{"compound": "ZrTiTa3Si4", "space_group": "P2_1", "method": "DFT (LDA)", "theoretical VBM–CBM gap [eV]": 0.00}
{"compound": "Ti3Ta4NbC4", "space_group": "P3m1", "system": "Zr-on-Nb substitution, 1 in 4", "method": "MACE-MPA-0 (machine-learned potential)", "substitution energy [eV]": 0.00}
{"compound": "Mg2LaPt2", "space_group": "I4/mmm", "system": "Co-on-Pt substitution, 1 in 10", "method": "r²SCAN+rVV10", "substitution energy [eV]": 2.98}
{"compound": "Y4CuZn2Ga", "space_group": "R-3m", "method": "DFT-PBEsol", "elastic stiffness constant C33 [GPa]": 127.7, "elastic stiffness constant C44 [GPa]": 31.75, "Hill-averaged Poisson ratio": 0.288, "polycrystalline P-wave velocity [km/s]": 4.419, "polycrystalline transverse sound velocity [km/s]": 2.413, "Debye temperature (elastic) [K]": 288.4}
{"compound": "TiTaCu2Ge4", "space_group": "P4mm", "system": "neutral Ge vacancy (next to 4 Ge, 2 Ta and 2 Ti), 32-atom cell, from the pure elements", "method": "DFT-HSE06", "remark": "doubtful: it includes the strain energy of another functional's geometry", "E_f [eV]": 1.32}
{"compound": "Sc4Ni6Sn3Ge", "space_group": "Pm", "method": "DFT-r2SCAN", "density of states within about 0.4 eV of the Fermi energy [states/eV per atom]": 0.636, "mixing energy relative to Sc2Ni3Sn2 and Sc2Ni3Ge2 in the R3m structure [meV atom⁻¹]": 9.024}
{"compound": "La2Ir3AgGa4", "space_group": "P-4m2", "system": "neutral La antisite on the Ga site (site 2 of 3), 30-atom cell", "method": "DFT-HSE06", "density of states within about 0.4 eV of the Fermi energy [states/eV per atom]": 0.492}
{"compound": "Sc5ZrP6", "space_group": "C2/m", "method": "DFT-PBEsol", "E_f [eV/atom]": -1.56}
{"compound": "PbS(010) surface", "space_group": "P2_1/m", "system": "8.0 Å film", "method": "DFT (LDA)", "theoretical Eg^dir [eV]": 1.240, "measured": "bulk PbS (rocksalt, Fm-3m): smallest direct gap = 0.41 eV (300 K)"}
{"compound": "Pt3Cu4", "space_group": "R3", "method": "MACE-MPA-0 (machine-learned potential)", "VRH shear modulus G [GPa]": 51.72, "Young's modulus (Voigt–Reuss–Hill average) [GPa]": 141.0, "elastic stiffness constant C11 [GPa]": 263.4, "elastic stiffness constant C12 [GPa]": 137.5, "elastic stiffness constant C13 [GPa]": 118.5, "elastic stiffness constant C33 [GPa]": 273.2}
{"compound": "Pt5Ag3", "space_group": "C2/m", "method": "DFT-PBEsol", "density of states within about 0.4 eV of the Fermi energy [states/eV per atom]": 0.935}
{"compound": "TaNb9C5", "space_group": "P3m1", "system": "B substituting for C (site 2 of 5), 20% B", "method": "DFT-PBEsol", "density of states within about 0.4 eV of the Fermi energy [states/eV per atom]": 0.543}
{"compound": "In5Se8", "space_group": "I-4m2", "system": "neutral In antisite on the Se site (3-fold site), 26-atom cell", "method": "DFT-PBEsol", "density of states within about 0.4 eV of the Fermi energy [states/eV per atom]": 0.174}
{"compound": "Cs2NiCl5", "space_group": "I4mm", "method": "r²SCAN+rVV10", "net magnetic moment μ [μB per atom]": 0.12}
{"compound": "VRu3", "space_group": "P6_3/mmc", "method": "r²SCAN+SOC", "cell volume per atom [Å³ per atom]": 13.4}
{"compound": "La4InCl5", "space_group": "P-1", "system": "neutral La vacancy (next to 4 Cl and 2 In), 30-atom cell", "method": "DFT (LDA)", "density of states within about 0.4 eV of the Fermi energy [states/eV per atom]": 0.459}
{"compound": "CdZn2Se3(11-20) surface", "space_group": "P3m1", "system": "4.1 Å film", "method": "DFT-r2SCAN", "ionisation energy [eV]": 6.07}
{"compound": "RuZn3", "space_group": "I4/mmm", "method": "DFT-PBEsol", "density of states within about 0.4 eV of the Fermi energy [states/eV per atom]": 0.441}
{"compound": "GaAl2BAs4", "space_group": "Pmm2", "method": "mTASK", "theoretical largest gap near EF [eV]": 1.487, "theoretical energy of the lowest unoccupied state relative to the highest occupied state [eV]": 1.487}
{"compound": "Nb4SnC2P(11-20) surface", "space_group": "P-6m2", "system": "4.9 Å film", "method": "DFT-PBEsol", "density of states within about 0.2 eV of the Fermi energy [states/eV per atom]": 0.631}
{"compound": "Pu(010) surface", "space_group": "Fddd", "system": "6.9 Å film", "method": "PET-OMat-S (machine-learned potential)", "surface energy [J/m^2]": 1.57}
{"compound": "Pd4Ge4Se3S", "space_group": "P1", "method": "DFT-r2SCAN", "cell volume per atom [Å³ per atom]": 18.4}
{"compound": "Sr2AgZn", "space_group": "Amm2", "method": "DFT-PBEsol", "cell volume per atom [Å³ per atom]": 30.3}
{"compound": "Hf8B5C3", "space_group": "I4/mmm", "method": "MACE-MPA-0 (machine-learned potential)", "cell volume per atom [Å³ per atom]": 13.7}